r2SCAN gives Ti8TaTlSi2C6 in P-3m1 (plane: (0 0 1), along: 1 0 0) an ideal shear strength on the (001) plane along the a axis of 5.7 GPa and a shear strain at maximum shear stress of 5 %.
r2SCAN predicts that AlB2-type NbB2 in P6/mmm (plane: (0 0 1), along: 1 0 0) has an ideal shear strength on the (001) plane along the a axis of 33.5 GPa and a shear strain at maximum shear stress of 35 %.
r2SCAN gives CuAl2-type Mo2B (plane: (0 0 1), along: 1 0 0) an ideal shear strength on the (001) plane along the a axis of 27.0 GPa and a shear strain at maximum shear stress of 25 %.
r2SCAN gives W2O3 in R-3c (plane: (0 0 1), along: 1 0 0) an ideal shear strength on the (001) plane along the a axis of 29.8 GPa and a shear strain at maximum shear stress of 15 %.
r2SCAN gives Ta12O11 in I4/mmm (plane: (0 0 1), along: 1 0 0) an ideal shear strength on the (001) plane along the a axis of 30.8 GPa and a shear strain at maximum shear stress of 26 %.
r2SCAN predicts that TaBeB in P-6m2 (plane: (0 0 1), along: 1 0 0) has an ideal shear strength on the (001) plane along the a axis of 51.2 GPa and a shear strain at maximum shear stress of 30 %.
r2SCAN predicts that Ti3ZnC2 MAX phase (plane: (0 0 1), along: 1 0 0) has an ideal shear strength on the (001) plane along the a axis of 3.3 GPa and a shear strain at maximum shear stress of 6 %.
r2SCAN predicts that Zr3B2 in P4/mbm (plane: (0 0 1), along: 1 0 0) has an ideal shear strength on the (001) plane along the a axis of 14.4 GPa and a shear strain at maximum shear stress of 25 %.